Computed values

Q: What does r2SCAN meta-GGA give for NbPt12Ga3 (space group P4/mmm)?
A: The Nb 4d electron count per atom (filled states) is 4.0, the occupied Nb 4d band centre relative to EF is -4.08 eV, the Pt 5d electron count per atom (filled states) is 8.9, the occupied Pt 5d band centre relative to EF is -3.63 eV, the Ga 4s electron count per atom (filled states) is 1.3 and the occupied Ga 4s band centre relative to EF is -6.94 eV.